Calculated properties

splitting of SiH3OH* into SiH3* and OH* on the Mo5Si3(110) surface with silicon as the outermost layer by RPBE//rev-vdW-DF2 → activation barrier relative to the adsorbed reactant 1.38 eV, apparent activation energy relative to the gas-phase reactant 0.70 eV
CaCd2 (space group P63/mmc), r2SCAN structure by r²SCAN with spin–orbit coupling + Boltzmann transport with a constant relaxation time (remark: the same calculation in r2SCAN missed its lab check on Hall coefficients for a constant mean free path) → normal Hall coefficient at 295 K (low field along a, negative for n-type conduction) 8.18 ×10⁻¹⁰ m³/C, weak-field ordinary Hall constant at 295 K for a c-axis field (positive if hole-like) 2.85 ×10⁻¹⁰ m³/C, directionally averaged low-field Hall coefficient R0 at T = 295 K 6.40 ×10⁻¹⁰ m³/C
beta-silicon nitride, interstitial C, charge -1, Cs symmetry, atom: the defect's C, with 1 N and 3 Si as neighbours by HSE06 at r²SCAN's lattice → Einstein wavenumber ν̃_E in the stiffest direction with the remaining atoms held fixed 904 1/cm
hydroxylated (-111) surface of monoclinic HfO2 with 2.3 terminal OH/nm² and 2.3 bridging OH/nm², band of the Si-O stretch of O bonded to Hf and Si (mixed with the skeletal bend at Si bonded to three C and O; bend of OH bonded to two Hf; one mode per cell) at the reacting site after the step O-H* + SiMe3Cl → O-SiMe3* + HCl, 1.3 nm² cell by PBEsol (remark: not checked against measurements; the product may have lower forms) → out-of-plane IR intensity per cell 230 km/mol
the transition state of the gas-phase reaction Ru(cyclo[CHCHCHCHN])(EtCp) + Si(OH)(NH2)3 → Ru(cyclo[CHCHCHCHN])(OSi(NH2)3) + EtCpH, singlet path; second reactant: a molecular model of a silanol on nitride; surface modeled: silicon nitride; EtCpH: 1-ethylcyclopentadiene by ωB97X-D3(BJ) (remark: another of the model's groups binds in the highest saddle, which may lie too low) → modulus of the imaginary frequency ω‡ 1375 1/cm, length of the additional Ru-N bond between the two reactants 2.16 Å, Mayer bond order for the additional inter-reactant Ru-N bond 0.46, Hirshfeld partial charge summed over the first reactant's atoms -0.01 e
gas-phase dissociative electron attachment e⁻ + SbCl2(OMe) → SbCl2⁻ + OCH3 by CCSD(T)//ωB97X-D3(BJ) (remark: not checked against measurements; a ground state's spin is unsure) → 0 K thermochemical threshold energy 1.33 eV
a-InGaZnO4 at a low density of 4.75 g/cm³, In atom (with a share of the trapped electrons; neighbours O at 2.03, 2.11 and 2.18 Å; nearest metal In at 2.72 Å; 3.72 Å from the defect) at interstitial H (charge -1; as a hydroxyl; nearest metals Zn at 2.6 Å, Zn at 2.6 Å, In at 2.7 Å, Ga at 2.8 Å and Ga at 3.1 Å) by r²SCAN ΔSCF (remark: not checked against measurements; a learned potential made the glass; metals trap two of the electrons, and in HSE06 such forms are almost never as stable as charge +1; without the cell's charged background, about 0.2 eV higher per unit of positive charge) → In 3d XPS binding energy shift vs. the mean over In atoms in the defect-free film -0.22 eV
gas-phase reaction W(OiPr)5 → WH(OiPr)4 + Me2CO by PBE0-D3(BJ) (remark: not checked against measurements) → reaction enthalpy ΔHr at T = 298 K 165.6 kJ/mol, ΔS_rxn at 298 K and 1 bar 194 J/(mol K)
the aqueous cleavage of the Si-Ge bond of SiH2(OH)-GeH3 (a cluster model of SiGe) by HF, 3 further explicit waters, etchant at 1 mol/L, associative path by DLPNO-CCSD(T)/CBS//B3LYP-D4 plus ωB97M-V/SMD solvation (remark: this method missed its lab check; ωB97M-V's barriers for Ge and SiGe are far above those from measured etch rates) → ΔG‡ at 25 °C (maximum rise in G from the reactants or any prior minimum) 69.8 kJ/mol, log₁₀(k_TST/s⁻¹) per bond (25 °C, [etchant] = 1 M) 0.6
transition state in the aqueous cleavage of the Ge-H bond of GeH(GeH3)2-H (a cluster model of germanium) by F⁻, 2 further explicit waters, etchant at 1 mol/L, direct path with no adduct; at this point: Ge-F forms, Ge-H breaks and H transfer by ωB97M-V/SMD//B3LYP-D4 → Wiberg bond index of the Ge–H bond to the leaving group 0.17, IAO atomic charge at the Ge centre 0.54 e, IAO-derived partial atomic charge on the H being displaced -0.24 e, Wiberg bond index of the forming Ge–F bond 0.47
alpha-quartz silicon dioxide (space group P3221), interstitial H, charge -1, C1 symmetry, atom: the defect's H, with 1 Si as neighbours by r2SCAN → on-site force constant along the stiffest axis (all other atoms fixed) 15.1 eV/Å², on-site IFC (intermediate axis, other atoms fixed) 5.67 eV/Å², on-site force constant along the softest direction (all other atoms fixed) 3.71 eV/Å², harmonic zero-point energy difference (H minus D) 76 meV
O/Ir(111) (EtCp precoverage 1.2 nm⁻²), 1.61 nm² cell by r²SCAN+rVV10//rev-vdW-DF2 (remark: the same calculation in rev-vdW-DF2 missed its lab check on clean surfaces; the clean surface's cell may differ in width) → shift in adsorption energy vs. the clean surface (positive if weaker) 0.03 eV